Simulation summary

According to B3LYP-D4/C-PCM with 12 explicit outer waters, [Ce(C2H4O7P2)(H2O)4]- in aqueous media (roughly pentagonal bipyramidal, doublet, ligand bound by 3 phosphoryl O, protonated at alcohol O; ligand, in any protonation state: 1-hydroxyethane-1,1-diphosphonate) has an average bond distance between Ce and the phosphoryl O of the ligand of 2.479 Å, a Ce–water bond distance (avg.) of 2.586 Å, a number of H-bonds donated to outer-shell waters of 7 and a H-bond count with outer waters (solute as acceptor) of 10.